First-principles data

Q: What does r²SCAN give for La4RhSn2 [P2_1/m]?
A: The total spin magnetic moment with spin-orbit coupling is 0.36 μB per formula unit.

Task: estimate the r²SCAN result for ScFe2Pt9 [P4/mmm].
Answer: average volume per atom 15.0 Å^3/atom

Task: estimate the r²SCAN result for Bi3TiTaO9 [P2_1].
Answer: r2SCAN band gap before spin-orbit correction 3.09 eV

Task: estimate the r²SCAN result for La2ScP3 [P-3m1].
Answer: CIE L* 66, a* (CIELAB colour) 1, CIELAB b* 0.00 and CIELAB chroma C* 1

Q: What does r2SCAN+U give for CaMnP2O7 [P21/c]?
A: The average Bader charge of Ca is 1.67 e, the average Bader charge of Mn is 1.62 e, the average Bader charge of P is 3.89 e and the average Bader charge of O is -1.58 e.

Task: estimate the r²SCAN result for Ca2SnBiN [P4/mmm].
Answer: PDOS(EF) of calcium 3d orbitals per eV per atom of Ca 0.086, PDOS(EF) of tin 5s orbitals per eV per atom of Sn 0.066, PDOS(EF) of tin 5p orbitals per eV per atom of Sn 0.36, PDOS(EF) of bismuth 6s orbitals per eV per atom of Bi 0.035, PDOS(EF) of bismuth 6p orbitals per eV per atom of Bi 0.088 and PDOS(EF) of nitrogen 2p orbitals per eV per atom of N 0.21

Task: estimate the r²SCAN result for PtSi [R-3m].
Answer: reflectivity at 450 nm 50 %, reflectivity at 550 nm 60 %, reflectivity at 633 nm 60 % and reflectivity at 650 nm 62 %

Task: estimate the r²SCAN result for TiNiPtAl [F-43m].
Answer: number of 3p electrons per aluminum atom in filled states 2.6 and band center ε_3p − EF of occupied Al states -4.07 eV

Q: What does r2SCAN shifted to the HSE06 gap + SOC give for W3MoTe2Se6 [P-6m2]?
A: The theoretical absorption onset energy minus bandgap is 0.69 eV, the direct optical absorption onset E_onset at 10 μm⁻¹ is 1.86 eV, the direct optical absorption coefficient α at λ = 589 nm is 16 per μm and the photovoltaic efficiency limit of a 0.5 μm film from direct optical transitions is 12.4 %.

Q: What does r2SCAN+rVV10 give for Ba2Ca2BiSbO [I4mm]?
A: The energy above the convex hull is 1 meV per atom, the E_coh is 4.30 eV atom⁻¹, the density is 5.46 g cm⁻³ and the formation energy per atom including spin-orbit coupling is -1.856 eV atom⁻¹.

Q: What does r²SCAN give for Sc4Ag3Au2 [P-3m1]?
A: The ε1 at 633 nm is -6.0 and the imaginary part of the dielectric function at 633 nm is 10.

Q: What does r²SCAN give for Mg4Ag5Au [C2/m]?
A: The interband imaginary permittivity ε″ at 3 eV is 4.1 and the interband imaginary permittivity ε″ at 5 eV is 3.2.

Q: What does r²SCAN give for LaFePdSb2 [P2_1/m]?
A: The magnetization M is 0.00 μ_B/atom.

Q: What does r²SCAN give for RbHPO3F [P21/c]?
A: The nearest-neighbour H–O distance is 1.02 Å, the nearest-neighbour P–O distance is 1.48 Å, the nearest-neighbour P–F distance is 1.59 Å and the nearest-neighbour Rb–O distance is 2.86 Å.

Task: estimate the r2SCAN+rVV10 result for TlICl4 [Fddd].
Answer: number of 6s electrons per thallium atom in filled states 2.0, centre of gravity of the occupied Tl 6s states with respect to the top of the valence band -3.25 eV, number of 6p electrons per thallium atom in filled states 0.7, number of 5p electrons per iodine atom in filled states 3.9, number of 3p electrons per chlorine atom in filled states 5.4 and centre of gravity of the occupied Cl 3p states with respect to the top of the valence band -2.25 eV

Task: estimate the r2SCAN+U+rVV10 result for NiSn2F6 [P-3].
Answer: valence-band separation Ev1 − Ev2 within the VBM spin channel 0.04 eV